## trigonal Ga2Au2LaSr (No. 164)
PBEsol results
remark: without LO-TO splitting
highest-frequency Γ mode without LO–TO splitting: 172 cm-1

## W2Nb (Cmcm), +2.4% biaxial strain in the (100) plane, other dimensions held
rMS-RPBEl results
mean density of states in a window of roughly ±0.2 eV centred on E_F: 0.457 states/eV per atom

## monoclinic scandium orthotantalate (No. 14)
evGW0@r²SCAN results
computed E_g: 4.47 eV

## triclinic SnInCuTe3Se (No. 1)
optB88-vdW results
remark: doubtful: it includes the strain energy of another functional's geometry
ΔE_f: -0.23 eV/atom

## rhombohedral PdRhBa2 (No. 160), +0.75% uniaxial strain along [1-100]
PET-OMAD-S (machine-learned potential) results
frequency of the lowest Γ-point optical mode (negative values denote imaginary frequencies): 46.74 cm-1

## cubic SnAuZr6 (No. 200)
LDA results
remark: doubtful: it includes the strain energy of another functional's geometry
ΔE_f: -0.43 eV/atom

## triclinic SbAs3O4F4 (No. 1)
r²SCAN50 results
remark: doubtful: it includes the strain energy of another functional's geometry
AsOF–SbOF mixing energy (P21 endmembers as reference): -7.295 meV atom⁻¹

## orthorhombic Cd3HgTe4 (No. 25)
r2SCAN results
ΔE_f: -0.47 eV/atom